Computed values

Formula	Symmetry	Functional	Ba–neighbour distance averaged over the 2 closest atoms [Å]	Sr–neighbour distance averaged over the 2 closest atoms [Å]
As2BaCu2O2Sr3	#6	DFT-HSE06	2.664	2.650